* tetragonal (P42/nmc) HfO$_{2}$:Pr with Pr at a cation-site fraction of 6.25% and compensating V_O at an O-site fraction of 1.56%, cell and ions relaxed to zero stress, single Hf$_{30}$Pr$_{2}$O$_{63}$ SQS cell: DFT (PBEsol) (remark: the same calculation in r2SCAN+rVV10 missed its lab check; the tetragonal cell is distorted, and is tetragonal only on average) energy difference from the polar Pca2_1 phase, E − E(Pca2_1) 28.4 meV per formula unit
* amorphous In-Ga-Zn oxide (In:Ga:Zn = 1:4:1), In atom (with a share of the trapped electrons; neighbours O at 2.13, 2.19 and 2.21 Å; nearest metal Ga at 2.80 Å; 4.32 Å from the defect) at interstitial H (charge -1; as a hydroxyl; nearest metals Ga at 2.3 Å, Zn at 2.6 Å, Ga at 2.6 Å, In at 2.8 Å and Zn at 2.9 Å): LAK ΔSCF on r2SCAN geometries (remark: not checked against measurements; a learned potential made the glass; metals trap two of the electrons, and in HSE06 such forms are almost never as stable as charge +1; includes a lasting rearrangement of the glass; without the cell's charged background, about 0.2 eV higher per unit of positive charge) In 3d BE shift vs. mean In BE of the defect-free film -0.54 eV
* gaseous Mo(CO)3(py), name: tricarbonyl(pyridine)molybdenum: ωB97M-V//ωB97X-D3(BJ) (remark: not checked against measurements) electron affinity (adiabatic) 1.32 eV
* wurtzite GaN (P63mc), Si on N's site, neutral, 1 unpaired electron: r2SCAN meta-GGA on-site spring constant k$_{min}$ of silicon in the most compliant direction 14.3 eV/Å², intermediate principal value of the onsite force-constant tensor Φ$_{ii}$ of the silicon atom 18.3 eV/Å², on-site force constant of Si along the stiffest direction 22.0 eV/Å²
* initially clean Mo(100) surface with Cl at a coverage of 2.5 × 10¹⁴ cm⁻², recoil ejection of MoCl from the surface, kick along the outward normal to the group MoCl as a whole with ligands that it shared with its neighbours, which has 9 Mo-Mo and 1 Cl-Mo bonds to the surface and whose Mo lies 2.12 Å below the highest atom, 0.79 nm² cell at 0 K: r2SCAN+rVV10 on r2SCAN geometries (remark: the same calculation in r2SCAN missed its lab check on differences between elements' cohesive energies) unrelaxed removal energy of neutral MoCl (all atoms fixed) 8.00 eV
* step Zr(C$_{2}$H$_{5}$)Br$_{3}$* + H* -> ZrBr$_{3}$* + C$_{2}$H$_{6}$* over Al-terminated D0₂₃ ZrAl$_{3}$(110): optB88-vdW//rev-vdW-DF2 (remark: this method puts whole depositions too far uphill) energy change of the surface reaction, each species adsorbed on its own 0.19 eV
* Al4Sb3As (P-43m), S on As's site, an ordered alloy: r2SCAN+rVV10 with HSE06 band edges (remark: this method missed its lab check) highest stable defect charge state 1 e, lowest thermodynamically stable charge state 0.00 e
* reaction Al(CH3CH(CH2)CH3)2(iPr-amd)* → Al(CH3CH(CH2)CH3)2* + iPr-amd* on Al-terminated NiAl(100), iPr-amd: N,N'-diisopropylacetamidinate: optB88-vdW//rev-vdW-DF2 (remark: this method puts whole depositions too far uphill) energy change of the surface reaction, each species adsorbed on its own -0.84 eV
* Ge(111), with one H on each top Ge atom, after adsorbing 2.4 HCl per nm², 1.25 nm² cell: r2SCAN+rVV10 (remark: a rebuilt layer, which a real surface needn't reach) mean net atomic charge (Bader) of added H with 1 Ge neighbours -0.31 e, mean H-Ge bond length for added H bonded to 1 Ge 1.529 angstrom
* a-HfO$_{2}$/a-InGaZn$_{4}$O$_{7}$ stack, O atom (bonded to 1 H at 0.97 Å and 2 Hf at 2.24 to 2.31 Å; bonded to the added H; 0.3 Å into the amorphous HfO2 from the interface) at an O vacancy with added 2 H (charge +4; 0.5 Å into the amorphous InGaZn4O7 from the interface) in a stack: PBEsol ΔSCF on HSE06 geometries (remark: atoms' shifts narrowly missed their lab check; one small model of the interface; includes a wider rearrangement of the stack; an unsure alignment; atoms move off their sites; the passivant doesn't stay bonded at the defect; the defect has rebonded away from its first site) O 1s CLS vs. mean BE inside defect-free a-HfO$_{2}$ 2.14 eV, initial-state contribution to the O 1s core-level shift relative to the mean line position inside defect-free amorphous HfO$_{2}$ 1.65 eV, core-hole relaxation contribution to the O 1s chemical shift vs. the defect-free a-HfO$_{2}$ interior average 0.49 eV
* the aqueous cleavage of the Sn-N bond of SnF3-NHSn(OH)3 (a cluster model of the oxidised surface of a nitride of Sn) by F⁻, 3 further explicit waters, etchant at 1 mol/L, a path on which the metal first binds the new group: ωB97M-V/SMD//B3LYP-D4 (remark: this method missed its lab check; includes the metal's uptake of water; the metal may hold too few waters; forms with a further bridge, which can be much lower, were left out) ΔG$_{RC}$ relative to isolated reactants (T = 25 °C) -162.8 kJ/mol, first transition-state free energy referenced to the reactants at infinite separation (tin–fluorine bond formation, 25 °C) -129.5 kJ/mol, Gibbs free energy of the intermediate (bond intact, new non-water ligand on the metal) relative to the separated reactants at 25 °C -208.4 kJ/mol, ΔG(TS2) relative to separated reactants at 25 °C, Sn–O forms and Sn–N breaks -102.9 kJ/mol, free energy of the product complex with respect to the isolated reactants at 25 °C -203.8 kJ/mol
* Si (Fd-3m), interstitial V at the 90° Shockley partial, Burgers vector 1/6⟨112⟩, line along ⟨110⟩, glide plane (111), core structure: glide set, with the double-period reconstruction, one defect per 15.4 Å of line: HSE06 on r2SCAN geometries (remark: the same calculation in r2SCAN missed its lab check) binding energy to the dislocation (positive = attractive) at a Fermi level 0.09 eV above the VBM 0.26 eV, binding energy to the dislocation (positive = attractive) at a Fermi level 0.97 eV above the VBM 0.43 eV
* 4H-silicon carbide, Au on the Si site, 4H structure, Si h-site, defect charge +1, spin state S = 1, approximate point group Cs: HSE06 hybrid DFT (remark: the ground state is unsure) total gold spin population 0.38 electrons, total carbon spin population 1.46 electrons, total silicon spin population 0.17 electrons
* 6-coordinate surface site on α-AlF$_{3}$(01$\bar{1}$2), reaction Al(OH)* + 2 F* → Al vacancy + AlF2(OH)(g) at a top Al atom (originally bonded to 6 F), 1.92 nm² supercell: HSE06-D3(BJ)//r2SCAN+rVV10 (remark: not checked against measurements) etch product desorption energy 5.67 eV
* HF$_{2}$⁻-mediated Si–O bond scission in the SiO$_{2}$ model cluster Si(OH)$_{2}$F-OSi(OH)$_{3}$ in water, 6 additional explicit H₂O, etchant at 1 mol L⁻¹, associative reaction path: PBE0-D3(BJ)/SMD//B3LYP-D4 (remark: this method missed its lab check; the change with temperature is unreliable) per-bond log10 TST rate (rate in s⁻¹) for 1 M etchant at T = 80 °C 5.4
* amorphous Ga-Zn-O with Ga:Zn = 1:1, Zn atom (neighbours O at 1.96, 1.97, 2.04 and 2.05 Å; nearest metal Zn at 2.65 Å; 3.93 Å from the defect) at an O vacancy (charge +2; the missing O was bonded to 2 Ga and 1 Zn; nearest metals Ga at 3.0 Å, Zn at 3.0 Å, Ga at 3.0 Å, Ga at 3.0 Å and Ga at 3.7 Å): LAK ΔSCF on r2SCAN geometries (remark: not checked against measurements; a learned potential made the glass; includes a lasting rearrangement of the glass; without the cell's charged background, about 0.2 eV higher per unit of positive charge) Zn 2p BE shift vs. mean Zn BE of the defect-free film 0.14 eV
* hydroxylated anatase TiO2(001), with 4.7 terminal OH per nm², reaction OH* + AcOH → OAc* + H2O (surface group's replacement), 1.28 nm² cell: rev-vdW-DF2//r2SCAN+rVV10 (remark: not checked against measurements) binding energy before reaction (negative if bound) -0.88 eV, reaction energy ΔE, separated reactants → separated products 0.05 eV, energy change from the separated reactants to the separated products, at the energetically preferred site found -0.07 eV, ΔE$_{rxn}$ from the separated reactants to the adsorbed products, prior to desorption -0.51 eV, product desorption energy 0.56 eV
* a-InGaZnO (In:Ga:Zn = 5:1:3), Ga atom (neighbours O at 1.80, 1.85, 1.87 and 1.89 Å; nearest metal Ga at 3.25 Å; 2.45 Å from the defect) at interstitial H (charge +1; as a hydroxyl; nearest metals In at 2.5 Å, Ga at 2.5 Å, Zn at 2.9 Å, In at 2.9 Å and In at 3.1 Å): r2SCAN ΔSCF (remark: not checked against measurements; a learned potential made the glass; includes a lasting rearrangement of the glass; without the cell's charged background, about 0.2 eV higher per unit of positive charge) Ga 2p BE shift vs. mean Ga BE of the defect-free film 0.30 eV
* amorphous In-Ga-O with In:Ga = 3:1, In atom (neighbours O at 2.12, 2.15, 2.21, 2.34, 2.48 and 2.61 Å; H at 1.87 Å; nearest metal In at 3.28 Å; 1.87 Å from the defect) at an O vacancy holding two H (charge 0; as two H on metals; the missing O was bonded to 3 In and 1 Ga; nearest metals In at 2.1 Å, Ga at 2.2 Å, In at 2.3 Å, In at 2.4 Å and In at 3.3 Å): r2SCAN meta-GGA (remark: not checked against measurements; a learned potential made the glass; with the core hole its sign may differ) In 1s XPS binding energy shift (initial-state approximation) referenced to the mean of all In sites in the defect-free film 0.16 eV, In 1s binding energy shift in the initial-state approximation, relative to the same atom without the defect 0.20 eV
* atomic I adsorbed on Si-terminated C54-TiSi2(111) precovered with 1.7 C6H6 per nm², 1.82 nm² cell: r2SCAN+rVV10//rev-vdW-DF2 (remark: the same calculation in rev-vdW-DF2 missed its lab check on clean surfaces; the clean surface's cell may differ in width) change in E$_{ads}$ with respect to the pristine surface (positive = less strongly bound) -0.09 eV
* amorphous In-Zn-O with In:Zn = 1:2, Zn atom (neighbours O at 1.88, 1.99 and 2.00 Å; H at 1.68 Å; nearest metal Zn at 2.80 Å; 1.68 Å from the defect) at an O vacancy with two H 4.3 Å away (charge 0; as two H on metals; the missing O was bonded to 4 In; the metals nearest to the vacant site are In at 2.2 Å, In at 2.7 Å, In at 2.7 Å, In at 2.9 Å and Zn at 3.0 Å): HSE06 on r2SCAN geometries (remark: such values missed their lab check; a learned potential made the glass; includes a lasting rearrangement of the glass) ⁶⁷Zn quadrupolar coupling constant C_Q -11.4 MHz, quadrupolar asymmetry parameter η$_{Q}$ 0.84
* aqueous Al(OH)$_{2}$(H$_{2}$O)-AsH$_{2}$ + HF reaction (Al–As cleavage, AlAs cluster model), explicit solvation by 3 further H2O, 1 mol dm⁻³ etchant, mechanism in which the metal first coordinates the new ligand: ωB97M-V/C-PCM//B3LYP-D4 (remark: this method missed its lab check; includes the metal's uptake of water; the metal may hold too few waters) free energy of the product complex with respect to the isolated reactants at 25 °C -116.2 kJ/mol
* one oxygen atom introduced into the amorphous NbN structure, zero-point energy omitted, average of the model structures: r2SCAN meta-GGA (remark: not checked against measurements; a most stable site has a host atom moved to another place, and a lower one may have been missed; a cell of the glass isn't fully settled; a learned potential made the glass) lowest site solution energy per atom referenced to gaseous O$_{2}$ in its triplet state -4.21 eV
* gas-phase adduct of TaH$_{2}$F$_{3}$ with H$_{2}$ preceding protonolysis to TaH$_{3}$F$_{2}$ and HF, spin multiplicity 1: r2SCAN-D4//ωB97X-D3(BJ) (remark: not checked against measurements) enthalpy relative to the separated reactants at 298 K -28.6 kJ/mol